Simulation summary

When the etch step (*Si)(*SiH)SiF2 + HF(g) + HF(g) → (*Si)SiF3 + *SiH2 + HF(g) (HF breaking the Si-Si chain bond, with a second HF as the proton's relay; once the site has reacted with 1 HF) on hydrogen-terminated silicon (110) with one Si-H bond per top-layer atom (simulation cell of 1.25 nm²) is calculated with rev-vdW-DF2//r²SCAN+rVV10 (remark: not checked against measurements), the energy of co-adsorption of both molecules prior to reaction (exothermic negative) is -0.65 eV and the reaction energy from separated reactants to separated products at the most favorable site found is -0.72 eV.

When the etch step (*O)2Si(OH)2 + HF(g) + NH3(g) → (*O)2SiF(OH) + H2O(g) + NH3(g) (HF replacing OH, with NH3 as the proton's relay) on a-SiO2, surface OH number density = 4.1 per nm² (Si site with initial Si–O bond lengths of 1.60, 1.63, 1.64 and 1.64 Å, cell area 1.45 nm²) is calculated with RPBE//r²SCAN+rVV10 (remark: not checked against measurements; a proton is already shared or passed in the adsorbed state; one patch of a glass that a learned potential made; one site of one small amorphous model; the surface is metastable, as it has a lower form), the E_ads of both molecules together before reaction (negative if bound) is -1.20 eV.

We ran r²SCAN+rVV10 on the etch step (*N)2(*NH)Si(NH2) + HF(g) + NH3(g) → (*N)(*NH)SiF(NH2) + *NH + NH3(g) (HF breaking the Si-N back bond (to *N), with NH3 as the proton's relay) on amorphous Si3N4 functionalized with NH2 (4.3/nm²) and NH (4.3/nm²) (surface Si with pre-reaction bonds to N of 1.71, 1.71, 1.81 and 1.85 Å, of which the 1.81 Å one breaks, lateral cell area 1.16 nm²) (remark: not checked against measurements; a proton is already shared or passed in the adsorbed state; one patch of a glass that a learned potential made; one site of one small amorphous model; the surface is metastable, as it has a lower form) and found that its energy of co-adsorption of both molecules prior to reaction (exothermic negative) is -1.64 eV.

When the etch step (*Ge)SiF3 + HF(g) + H2O(g) → *GeH + H2O(g) + SiF4(g) (HF breaking the last Si-Ge back bond, with H2O as the proton's relay; once the site has reacted with 2 HF) on Si0.5Ge0.5(100)-(2×1), with one H on each dimer atom (at a site where one Si atom starts bonded to F at 1.58, F at 1.59, F at 1.59, Ge at 2.37 Å, 1.22 nm² cell) is calculated with HSE06-D3(BJ)//r²SCAN+rVV10 (remark: not checked against measurements; one random arrangement of the alloy), the E_ads of both molecules together before reaction (negative if bound) is -0.76 eV, the energy of reaction between the separated reactants and the separated products is -1.13 eV, the E(adsorbed products) − E(separated reactants) is -1.66 eV and the energy change on desorption of both gaseous products is 0.53 eV.

When the etch step (*N)(*O)2Si(NH2) + HF(g) + NH3(g) → (*N)(*O)2SiF + NH3(g) + NH3(g) (HF replacing NH2, with NH3 as the proton's relay) on amorphous Si2N2O surface with 1.7 NH2/nm², 3.4 OH/nm² and 3.4 NH/nm² (cleavage of the 1.71 Å bond of the Si initially coordinated by O at 1.63 and 1.64 Å and N at 1.71 and 1.72 Å, cell area 1.18 nm²) is calculated with r²SCAN+rVV10 (remark: not checked against measurements; a proton is already shared or passed in the adsorbed state; one patch of a glass that a learned potential made; one site of one small amorphous model; other bonds change too; the surface is metastable, as it has a lower form), the energy of co-adsorption of both molecules prior to reaction (exothermic negative) is -1.73 eV.